PBEsol+D3 gives ordered ZnS₀.₅Se₀.₅ (R3m) (P = 1.5 GPa) a m_e* of 0.14 m_e. TASK predicts that PtCaP₆ (C2/m) (remark: doubtful) has a m_e* of 0.46 m_e.